Computed values

Formula, Symmetry, Theory, Result
NbNiRuRh, Pmmm, DFT (r2SCAN), permittivity at 633 nm (ε1) 3.8; permittivity at 633 nm (ε2) 52
LaPdPtGe2, "P4/nmm, No. 129", DFT (r2SCAN), elastic constant (C11) 202 GPa; elastic constant (C12) 70.5 GPa; elastic constant (C13) 108 GPa; elastic constant (C33) 178 GPa; elastic constant (C44) 52.2 GPa; elastic constant (C66) 30.6 GPa
Zr4O, "R-3, No. 148", DFT (r2SCAN), absorption of a small sphere in water (400 to 700 nm) 13 μm²/μm³; absorption of a small sphere in water (700 to 1350 nm) 4.1 μm²/μm³
K2ZnCl4, Pnma, r²SCAN+rVV10, hole mass (along b) 0.58 m_e; hole mass (along a) 8.2 m_e; hole mass (along c) 11 m_e
ScTa2B6, "P6/mmm, No. 191", DFT (r2SCAN), permittivity at 633 nm (ε1) -1.2; permittivity at 633 nm (ε2) 17
EuZrAs2, "R-3m, No. 166", DFT (r2SCAN), interband ε2 (0.5 eV) 43; interband ε2 (0.75 eV) 25; interband ε2 (1 eV) 14; interband ε2 (1.25 eV) 13; interband ε2 (1.5 eV) 13; interband ε2 (2 eV) 13
C8H12CdN6S4, "P2_1/c, No. 14", r²SCAN+rVV10, mean Bader basin volume (Cd) 16.2 Å³; mean Bader basin volume (C) 9.4 Å³; mean Bader basin volume (N) 16.8 Å³; mean Bader basin volume (H) 4.6 Å³; mean Bader basin volume (S) 28.8 Å³
C12H9ClN4O6, "P2_1, No. 4", r²SCAN+rVV10 shifted to the HSE06 gap, refractive index at 589 nm (at 21° from a) 1.65; refractive index at 589 nm (at 26° from c) 2.08; refractive index at 589 nm (along b) 2.22
Sr3Pd2Sb4, "C2/m, No. 12", r²SCAN+rVV10, colour CIELAB (L*) 71; colour CIELAB (a*) 2; colour CIELAB (b*) 0.00; colour CIELAB (C*) 2
Cr2MnAl, "Immm, No. 71", DFT (r2SCAN), nearest neighbours (Cr–Mn) 2.58 Å; nearest neighbours (Mn–Al) 2.61 Å
MnZrSe3, C2/m, DFT (r2SCAN), mean Bader charge (Mn) 1.21 e; mean Bader charge (Zr) 2.05 e; mean Bader charge (Se) -1.09 e
Na2Sn(BO3)2, R-3, DFT (r2SCAN), volume 10.8 Å³/atom
KSrBP2O8, "Cc, No. 9", DFT (r2SCAN), electron density of states mass 0.54 m_e; effective density of conduction states at 300 K 1e+19 per cm³; distance to the next conduction band 1.59 eV; hole mass 23 m_e; hole density of states mass 17 m_e; effective density of valence states at 300 K 1.7e+21 per cm³
MnTiCl6, "P-31m, No. 162", hybrid DFT (HSE06), sizes of the largest moments within atomic spheres (Mn) 4.45 μB
AgPSe2, "P2_12_12_1, No. 19", r²SCAN+rVV10 shifted to the HSE06 gap, computed onset above band gap 0.35 eV; onset of direct absorption at 10 per μm 2.49 eV; direct absorption at 589 nm 0.00 per μm; efficiency of an ideal solar cell 0.5 μm thick by direct absorption 14.1 %
LiErSn, "P6_3mc, No. 186", DFT (r2SCAN), mean Bader charge (Li) 0.84 e; mean Bader charge (Er) 1.46 e; mean Bader charge (Sn) -2.30 e
Sc6Zr3In, P21/m, DFT (r2SCAN), mean Bader charge (Sc) 0.97 e; mean Bader charge (Zr) -1.38 e; mean Bader charge (In) -1.68 e
Rb2LiBaCl5, "Cmc2_1, No. 36", r²SCAN+rVV10, nearest neighbours (Li–Cl) 2.39 Å; nearest neighbours (Ba–Cl) 3.06 Å; nearest neighbours (Rb–Cl) 3.21 Å
Mn2CuAu6, "P4_2/mnm, No. 136", DFT (r2SCAN), energy of formation -0.21 eV/atom
W2O4(PO4), P212121, r²SCAN+U, magnetisation 0.076 T; spin polarisation at Fermi level 100 %
Sc12Co6Al, "Im-3, No. 204", DFT (r2SCAN), electrons outside the atoms per formula unit 1.08
nickel, "I4/mmm, No. 139", DFT (r2SCAN), permittivity at 633 nm (ε1) -13; permittivity at 633 nm (ε2) 19
Cs3RbTl2Br6, "C2/m, No. 12", hybrid DFT (HSE06), computed least direct gap 4.50 eV; computed band gap with spin-orbit coupling 4.25 eV; computed least direct gap with spin-orbit coupling 4.27 eV
YCoRuGa2, "I-4m2, No. 119", DFT (r2SCAN), permittivity at 633 nm (ε1) -1.4; permittivity at 633 nm (ε2) 19